At the HSE06 level, a S–C defect pair (S_O–C_Si) in α-quartz O2Si (charge -1, spin 1/2, about C1 symmetry, nucleus: O with 1 C at 1.36 Å and 1 Si at 1.62 Å, 1.36 Å from the atom with the most spin) (remark: a lower, rearranged state exists) shows a ¹⁷O A-tensor eigenvalue of smallest magnitude of 6.07 MHz, a principal component of A(¹⁷O) with the second-largest magnitude of 6.90 MHz, a principal component of A(¹⁷O) with the largest absolute value of -48.6 MHz and a core contribution to the ¹⁷O Fermi contact term of 13.6 MHz.
At the optB88-vdW//rev-vdW-DF2 level, the surface reaction N2O* → N2* + O* over Ir(111) in the presence of 3.1 adsorbed acac groups per nm² (1.61 nm² cell, acac: acetylacetonate) (remark: the same calculation in rev-vdW-DF2 missed its lab check on clean surfaces' barriers; an adsorbed state may be short-lived; the layer has a lower arrangement that the search missed; the search may have missed a lower arrangement of the layer) shows an activation energy (E_a) relative to the adsorbed reactant state of 0.02 eV.
According to harmonic transition-state theory on rev-vdW-DF2, the reaction Si3H8* → SiH3SiH2* + SiH3* on Si-terminated tetragonal MoSi2(112) precovered with 9.7 CO per nm² (1.24 nm² of surface per periodic cell) (remark: this method missed its lab check on clean surfaces' barriers; the surface itself rearranges; the layer rearranges into a lower form than its reference; the layer has a lower arrangement that the search missed; counts from the reactant's rearranged layer; may include a further rebuilding of the surface; only an estimate, as no saddle converged) has a log10 k_fwd (s⁻¹) at 200 °C of -15.8, a log10 k_fwd (s⁻¹) at 300 °C of -10.4 and a log10 k_fwd (s⁻¹) at 400 °C of -6.7.
According to PBEsol, an α-In2Se3-type monolayer of Ga2Te3 (in a form with sixfold metals and the middle anion centred (AbCaB), on the polar form's lattice) (remark: not checked against measurements; the gap closes away from the polar form, so it's sensitive to the k-mesh; the polar form is unstable) has an energy measured from that of the polar configuration of 248.49 meV per 5-atom cell.
At the r²SCAN+rVV10 level, the etch step *InF2 + HF(g) → *InF2-F + H (on 1 O), where F is shared with In and In (HF splitting its H-F bond; once the site has reacted with 2 HF) on In2O3(111) (bixbyite, Ia-3, clean surface) (computational cell spanning 1.78 nm² in the surface plane) (remark: not checked against measurements; a lower path may exist) shows an activation barrier relative to the adsorbed reactants of 1.40 eV, a relative TS energy (separated reactants = 0) of 0.16 eV and a backward activation energy E_a,b of 0.44 eV.
At the HISS + one-dimensional multiphonon theory with HSE06 coupling level, a vacancy–Al defect pair (V_N–Al_Ga) in wurtzite GaN in P6_3mc (N↑ − N↓ equivalent to 1 μB at q = +2 and 0 μB at q = +1) (remark: one charge is never the lowest (negative U); the pair isn't bound at some charges; such values missed their lab check badly, and real capture can be far faster) shows a σ_p(T = 300 K) for direct multiphonon capture of a hole at a defect of charge +1 of 4.9e-19 cm².
At the HSE06 level, Ru at an interstitial site (Ru_i) in alpha-Al2O3 (charge +3, spin 1/2, about C1 symmetry, nucleus: Al with 6 O at 1.85 to 1.99 Å, 3.37 Å from the atom with the most spin, the lower in isotropic coupling's size of 2 such) (remark: the isotropic part lacks core polarization) shows a ²⁷Al Fermi contact coupling A_iso of 7.92 MHz and a ²⁷Al anisotropic hyperfine constant b (A∥ = a + 2b) of 1.23 MHz.
At the optB88-vdW//rev-vdW-DF2 level, the reaction Al(CH2CHCH2)I* → Al(CH2CHCH2)* + I* on Al-terminated Ni2Al3(10-11) (remark: this method puts whole depositions too far uphill) shows a reaction energy with each species adsorbed separately of -0.06 eV.
According to r²SCAN+rVV10, the reaction Si-CH3 + CH3OH → Si-OCH3 + CH4 of one molecule with one Si-CH3 bond in hydrogenated amorphous silicon-carbon alloy (a-SiC:H) with 42 at.% H (model composition Si40C44H60) (one representative 1.86 Å Si–C bond, attacked Si bonded to 4 C, leaving C bonded to 3 H and 1 Si at 107°, 113° and 114° to the bond, molecule beside it, before reaction) (remark: the glass is a bond-switching model) has a Bader charge on the attacked Si atom of 2.74 e, an AIM charge on the departing carbon atom of -0.73 e, a Bader charge of the oxygen from the molecule of -1.16 e and a net atomic charge of the transferred H from Bader analysis of 0.59 e.
According to HISS, Ti-site Tc (Tc_Ti) in rutile O2Ti (N↑ − N↓ equivalent to 2 μB at q = -1 and 3 μB at q = -2) (remark: a lower electronic state was found; depends on the cell's size; the host also self-traps holes; such values missed their lab check) has an E_em^vert (h⁺ capture, initial q = -2) of 2.26 eV.
At the r²SCAN ΔSCF level, a Cu–Zr defect pair (Cu_i–Zr_Hf) in monoclinic HfO2 in P2_1/c (charge +3, atom: O with 1 Cu at 1.83 Å, 2 Hf at 2.18 to 2.20 Å and 1 Zr at 2.32 Å, 1.8 Å from the defect) (remark: such values missed their lab check; less sure, as charge may have moved towards the hole) shows an O 1s core-level shift relative to the same site in the perfect crystal of 1.40 eV, an O 1s XPS chemical shift vs. the mean of all oxygen sites in the defect-free crystal of 1.16 eV and a ΔE_B(O 1s) due to final-state effects (vs. the same site in the pristine host) of -0.58 eV.
According to harmonic transition-state theory on optB88-vdW//rev-vdW-DF2, the reaction SiCl4* → SiCl3* + Cl* on Co/Si-terminated CoSi(100) precovered with 13.7 Si per nm² (1.17 nm² cell) (remark: the same calculation in rev-vdW-DF2 missed its lab check on clean surfaces' barriers; the saddle is mainly another motion than the bond's breaking; may be too fast, as any rise to the separated fragments isn't counted) has a log10 k_fwd (s⁻¹) at 200 °C of 6.1, a log10 k_fwd (s⁻¹) at 300 °C of 7.2, a log10 k_fwd (s⁻¹) at 400 °C of 7.9 and a base-10 logarithm of the reactive sticking coefficient at 300 °C of -4.1.
At the PBEsol level, polar o-phase ZrO2 (Pca2_1) doped with Mg on 3.12% of cation sites, with 1.56% of the O sites vacant for charge compensation and a further 3.12% vacant uncompensated (zero pressure, one Zr31MgO61 SQS) (remark: not checked against measurements) shows a unit-cell dimension a of 5.226 Å, a lattice constant b of 5.048 Å and a c-axis length of 5.071 Å.
According to r²SCAN ΔSCF on r²SCAN+rVV10 geometries, a surface Mo atom (bonded to 10 Mo, and to 2 O of the adsorbate; 0.1 Å above the adsorbate-free surface's top heavy atom) beside reacted SO2 (split into 2 × O (on Mo) and S (on Mo)) on Mo(110) (clean surface) (coverage = 0.89/nm2) (remark: other products may be lower) has a Mo 3d5/2 BE (vs. E_F, one-point calibration to experiment) of 228.16 eV, a Mo 3d5/2 CLS relative to the substrate component of 0.27 eV, a Mo 3d5/2 core-level shift excluding final-state screening, relative to the same line of the substrate of 0.40 eV and a final-state term of ΔE_B(Mo 3d5/2) relative to the substrate peak of -0.13 eV.
According to r2SCAN, an O atom (bonded to 3 In; 3.64 Å from the defect) at an O vacancy (charge 0; the missing O was bonded to 2 In and 1 Ga; nearest metals In at 1.7 Å, In at 1.9 Å, Ga at 2.0 Å, In at 3.6 Å and In at 3.8 Å) in amorphous In-Ga oxide (In:Ga = 2:1) (remark: such values missed their lab check; a learned potential made the glass) has a ¹⁷O quadrupolar coupling constant C_Q of 5.13 MHz and a quadrupole asymmetry parameter η of 0.30.
At the HSE06 ΔSCF on r²SCAN geometries level, an O atom (neighbours Zn at 1.93 Å (which has 4 O), Zn at 2.10 Å (4 O), In at 2.13 Å (5 O), In at 2.42 Å (4 O); 3.05 Å from the defect) at an O vacancy with one H 2.5 Å away (charge -1; as H on metal; the missing O was bonded to 2 In and 2 Zn; the metals nearest to the vacant site are In at 1.6 Å, In at 1.9 Å, In at 2.5 Å, Zn at 2.5 Å and Zn at 2.8 Å) in amorphous In-Ga-Zn-O (In:Ga:Zn = 5:1:6) (remark: not checked against measurements; a learned potential made the glass; it may ionize in a larger cell; metals trap two of the electrons, and in HSE06 such forms are almost never as stable as charge +1; includes a lasting rearrangement of the glass; without the cell's charged background, about 0.2 eV higher per unit of positive charge) shows an O 1s binding energy relative to the average for oxygen in the defect-free film of -0.53 eV.
According to r²SCAN+rVV10, the etch step (*Si)2(*SiH)SiH + F2(g) → (*Si)2SiHF + *SiHF (F2 breaking the Si-Si dimer bond; biaxially strained by +2%) on dimerized Si(100)-(2×1) with one terminal Si-H bond per dimer atom (computational cell spanning 1.23 nm² in the surface plane) has an outward dipole difference per cell, μ_final − μ_initial, between the surfaces after and before the step, with any gaseous product desorbed of -0.21 e Å.
At the ωB97M-V/SMD//B3LYP-D4 level, the second intermediate in the aqueous cleavage of the Si-N bond of SiF3-NHSiF3 (a cluster model of silicon nitride) by HF2⁻ (3 further explicit waters, etchant at 1 mol/L, associative path; at this point: adduct) shows a Wiberg bond order between the central Si and the leaving N of 0.69, a central Si atomic charge (IAO) of 1.99 e, a leaving N atom charge (IAO) of -1.22 e and a new-bond Si–O Wiberg index of 0.65.
According to HISS, O-site C (C_O) in HfO4Zr in Pc (O position, neighbour shell 2 Hf + 2 Zr averaging 2.19 Å, spin moment 0 μB at q = +4, 1 μB at q = +3, metastable at q = +4) (remark: it has rearranged away from the named sites; the host also self-traps holes; such values missed their lab check) has an E_em^vert (h⁺ capture, initial q = +3) of 1.40 eV and a Franck-Condon photoionization energy for hole release from charge +4 of 4.66 eV.
At the BEEF-vdW on rev-vdW-DF2 geometries level, an ordered monolayer of the carboxylic acid C12H25NO2 (R-COOH → RCOO* + ½ H2, R = 11-aminoundecyl) on unmodified cobalt (0001) (remark: this kind of calculation missed its lab check) shows a surface coverage that minimizes the energy per molecule (out of 3.81, 4.76 and 5.44) of 3.81 molecules/nm².
According to r²SCAN molecular dynamics, the recoil ejection of Cu from the surface of copper (111) (clean starting surface, added fluorine coverage 6.1 nm⁻²) (single MD trajectory, 5.739 eV outward normal recoil of Cu (9 Cu-Cu, 1 Cu-F surface bonds, depth 1.44 Å below the top atom), cell area 0.66 nm², 0 K) (remark: may be off, as the trajectory didn't conserve energy well) has a potential energy change ΔV at 123.64 fs along the trajectory of 4.18 eV, a potential energy change ΔV at 149.79 fs along the trajectory of 4.51 eV and a potential energy change ΔV at 185.75 fs along the trajectory of 4.93 eV.
At the r²SCAN+rVV10 level, layered hexagonal (held flat) ZnO with Na on 4.17% of the cation sites and compensating vacancies on 2.08% of the O sites (stress-free, one quasi-random Zn46Na2O47 cell) (remark: the same calculation in HSE06 missed its lab check) shows a computed energy band gap (counting any defect levels) of 1.22 eV.
At the ωB97X-D3(BJ) level, the transition state for conversion of SiCl2(OCH3)2 and CH3OH into SiCl(OCH3)3 and HCl by homogeneous vapor-phase protonolysis (along the singlet reaction coordinate) shows a Si-Cl distance (breaking bond) of 2.45 Å, an order of the breaking silicon-chlorine bond from Mayer analysis of 0.62, a H-O distance (breaking bond) of 1.00 Å, an order of the breaking hydrogen-oxygen bond from Mayer analysis of 0.80, a distance between the Si and O atoms of the bond being made of 1.83 Å and a Mayer bond order between the bond-forming Si and O atoms of 0.71.
According to r2SCAN, a Ga atom (bonded to 5 O; 2.24 Å from the defect) at an O vacancy (charge +2; the missing O was bonded to 3 Ga; nearest metals Ga at 1.6 Å, Ga at 2.1 Å, Ga at 2.2 Å, Ga at 3.1 Å and Ga at 3.3 Å) in am-Ga2O3 (remark: not checked against measurements; a learned potential made the glass; includes a lasting rearrangement of the glass; without the cell's charged background, about 0.2 eV higher per unit of positive charge; with the core hole its sign may differ) has a Ga 1s BE shift (initial state only) vs. mean Ga BE of the defect-free film of 0.34 eV and an initial-state Ga 1s core-level binding energy shift relative to the same atom in the defect-free structure of 0.04 eV.